monoclinic InAl3AsPSb2 [Cm] | HSE | density 4.262 g/cm³ | mean distance to the nearest neighbour 2.518 Å | lattice constant a 15.53 Å | lattice constant b 4.224 Å | lattice constant c 7.285 Å | β of the conventional cell 117.3 °
triclinic AgZnVSO3 [P1] | GGA-PBEsol | density 4.393 g/cm³ | mean distance to the nearest neighbour 1.906 Å | lattice constant a 4.985 Å | lattice constant b 5.258 Å | mean distance from O to its 2 nearest neighbours 1.820 Å | mean distance from S to its 2 nearest neighbours 2.254 Å
MnSF [P3m1] | r2SCAN+rVV10 (remark: not the ground state) | density 3.659 g/cm³ | mean distance to the nearest neighbour 2.216 Å | lattice constant a 3.302 Å | lattice constant c 5.094 Å | mean distance from the S site to its 3 nearest neighbours 2.357 Å
tetragonal MnAu2 [I4/mmm] | r²SCAN | density 14.84 g/cm³ | mean distance to the nearest neighbour 2.777 Å | lattice constant a 3.388 Å | lattice constant c 8.751 Å | mean distance from the Mn site to its 10 nearest neighbours 2.816 Å; vs lab value: density 15.33 g/cm³ (body-centred tetragonal, powder, Debye-Scherrer X-ray diffraction), a = 3.363 Å (body-centred tetragonal, powder, Debye-Scherrer X-ray diffraction)
monoclinic MgSiPSb [Cc] | r²SCAN | density 3.397 g/cm³ | mean distance to the nearest neighbour 2.411 Å | lattice constant a 8.570 Å | lattice constant b 8.584 Å | lattice constant c 6.796 Å | β of the conventional cell 126.7 °
tetragonal MnZnSi [P4/nmm] | r²SCAN (remark: not the ground state) | density 5.966 g/cm³ | mean distance to the nearest neighbour 2.452 Å | lattice constant a 3.723 Å | lattice constant c 5.959 Å | mean distance from the Si site to its 9 nearest neighbours 2.539 Å
rhombohedral Ge2RuNbO6 [R3] | r2SCAN+rVV10 | density 5.244 g/cm³ | mean distance to the nearest neighbour 1.922 Å | lattice constant a 4.892 Å | lattice constant c 19.95 Å | mean distance from the Ru site to its 6 nearest neighbours 2.035 Å
AlScIn2N4 [Cmmm] | HSE | density 6.617 g/cm³ | mean distance to the nearest neighbour 2.182 Å | lattice constant a 6.326 Å | lattice constant b 8.926 Å | lattice constant c 3.179 Å | mean distance from the Al site to its 6 nearest neighbours 2.172 Å
BaGe2Te3 [P-3m1] | HSE | density 5.792 g/cm³ | mean distance to the nearest neighbour 3.111 Å | lattice constant a 4.439 Å | lattice constant c 11.18 Å | mean distance from the Ge site to its 6 nearest neighbours 3.049 Å
orthorhombic Na2PbBr4 [Cmmm] | r²SCAN | density 4.301 g/cm³ | mean distance to the nearest neighbour 3.022 Å | lattice constant a 8.414 Å | lattice constant b 12.16 Å | lattice constant c 4.323 Å | mean distance from the Pb site to its 6 nearest neighbours 3.029 Å
cubic CaO [Pm-3m] | r²SCAN | density 3.773 g/cm³ | mean distance to the nearest neighbour 2.521 Å | lattice constant a 2.912 Å | shortest distance from Ca to another atom 2.521 Å; vs lab value: CaO (cubic, Fm-3m): density 3.34 g/cm³ (298 K)
cubic Rb2SiF6 | HSE | density 3.349 g/cm³ | mean distance to the nearest neighbour 1.999 Å | lattice constant a 8.530 Å | mean distance from the Rb site to its 12 nearest neighbours 3.047 Å; vs lab value: density 3.33 g/cm³, a = 8.47 Å (J1_1 (K2PtCl6 type), diffraction)
tetragonal Na2AlGaS4 [I-4] | r²SCAN | density 2.487 g/cm³ | mean distance to the nearest neighbour 2.389 Å | lattice constant a 6.306 Å | lattice constant c 9.100 Å | mean distance from the Na site to its 4 nearest neighbours 2.779 Å
orthorhombic Zn2CdTe3 [Cmc2_1] | r²SCAN | density 5.654 g/cm³ | mean distance to the nearest neighbour 2.680 Å | lattice constant a 13.25 Å | lattice constant b 7.653 Å | lattice constant c 7.252 Å | mean distance from the Zn site to its 4 nearest neighbours 2.652 Å
tetragonal SrCa2Ga [P4mm] | r²SCAN | density 2.746 g/cm³ | mean distance to the nearest neighbour 3.380 Å | lattice constant a 3.839 Å | lattice constant c 9.746 Å | mean distance from the Ga site to its 8 nearest neighbours 3.260 Å
tetragonal RbMgAs [P4/nmm] | r²SCAN | density 3.567 g/cm³ | mean distance to the nearest neighbour 3.001 Å | lattice constant a 4.603 Å | lattice constant c 8.115 Å | mean distance from the As site to its 4 nearest neighbours 2.721 Å
monoclinic CaZn2PCl3 [Pm] | r²SCAN | density 2.946 g/cm³ | mean distance to the nearest neighbour 2.408 Å | lattice constant a 6.119 Å | lattice constant b 4.146 Å | lattice constant c 6.847 Å | β of the conventional cell 90.33 °
tetragonal TaNb5Fe2 [I4/mmm] | GGA-PBEsol | density 9.968 g/cm³ | mean distance to the nearest neighbour 2.708 Å | lattice constant a 4.475 Å | lattice constant c 12.60 Å | mean distance from the Fe site to its 8 nearest neighbours 2.684 Å
rhombohedral La2CoGe [R3m] | r²SCAN | density 5.774 g/cm³ | mean distance to the nearest neighbour 2.725 Å | lattice constant a 4.202 Å | lattice constant c 23.10 Å | mean distance from the Ge site to its 3 nearest neighbours 2.426 Å
tetragonal Sc2ZrZn3 [P4/mmm] | r²SCAN | density 5.671 g/cm³ | mean distance to the nearest neighbour 2.874 Å | lattice constant a 3.319 Å | lattice constant c 10.03 Å | mean distance from the Zn site to its first shell of neighbours 3.031 Å
orthorhombic WRu3O8 [Immm] | r²SCAN | density 7.934 g/cm³ | mean distance to the nearest neighbour 1.922 Å | lattice constant a 5.822 Å | lattice constant b 6.582 Å | lattice constant c 6.718 Å | mean distance from the W site to its 6 nearest neighbours 1.932 Å
SrMn2Sn2 [I4/mmm] | GGA-PBEsol | density 6.308 g/cm³ | mean distance to the nearest neighbour 2.813 Å | lattice constant a 4.450 Å | lattice constant c 11.56 Å | mean distance from the Sr site to its 16 nearest neighbours 3.556 Å
corundum-type V2O3 [R-3c] | r²SCAN | density 4.976 g/cm³ | mean distance to the nearest neighbour 1.970 Å | lattice constant a 4.973 Å | lattice constant c 14.01 Å | mean distance from V to its 6 nearest neighbours 2.018 Å; vs lab value: density 4.87 g/cm³ (293 K), a = 4.952, c = 14.003 Å (corundum, single crystal, metallic phase)
orthorhombic MoPt5 [Cmmm] | r²SCAN | density 19.43 g/cm³ | mean distance to the nearest neighbour 2.730 Å | lattice constant a 3.905 Å | lattice constant b 11.86 Å | lattice constant c 3.954 Å | mean distance from the Pt site to its 12 nearest neighbours 2.791 Å
LaLu3Ag4O4 [I4mm] | r²SCAN | density 8.743 g/cm³ | mean distance to the nearest neighbour 2.407 Å | lattice constant a 5.443 Å | lattice constant c 14.87 Å | mean distance from La to its 4 nearest neighbours 2.374 Å | mean distance from Lu to its 4 nearest neighbours 2.175 Å
rhombohedral Pb3HgSe3Te [R3m] | HSE | density 8.510 g/cm³ | mean distance to the nearest neighbour 3.031 Å | lattice constant a 4.358 Å | lattice constant c 42.24 Å | mean distance from the Hg site to its 6 nearest neighbours 2.932 Å
tetragonal TaTi2Ru [P4/mmm] | r²SCAN | density 9.842 g/cm³ | mean distance to the nearest neighbour 2.701 Å | lattice constant a 3.069 Å | lattice constant c 6.765 Å | mean distance from the Ta site to its 12 nearest neighbours 2.932 Å
orthorhombic Sc2TiTe4 [Cmmm] | r²SCAN | density 5.492 g/cm³ | mean distance to the nearest neighbour 2.885 Å | lattice constant a 8.347 Å | lattice constant b 11.51 Å | lattice constant c 4.080 Å | mean distance from the Ti site to its 6 nearest neighbours 2.885 Å
orthorhombic Ga3Al2P3As2 [Imm2] | r²SCAN | density 3.941 g/cm³ | mean distance to the nearest neighbour 2.390 Å | lattice constant a 3.923 Å | lattice constant b 3.923 Å | lattice constant c 27.70 Å | mean distance from the Ga site to its 4 nearest neighbours 2.406 Å
tetragonal Ca4Mg [I4/m] | r²SCAN | density 1.585 g/cm³ | mean distance to the nearest neighbour 3.448 Å
orthorhombic PbCdSe2 [Pmc2_1] | r²SCAN | density 5.994 g/cm³ | mean distance to the nearest neighbour 2.703 Å | lattice constant a 4.340 Å | lattice constant b 9.216 Å | lattice constant c 6.615 Å | mean distance from the Pb site to its 4 nearest neighbours 3.004 Å
cubic CuPtAgAl [F-43m] | r²SCAN | density 11.17 g/cm³ | mean distance to the nearest neighbour 2.668 Å | lattice constant a 6.162 Å | mean distance from the Cu site to its 8 nearest neighbours 2.668 Å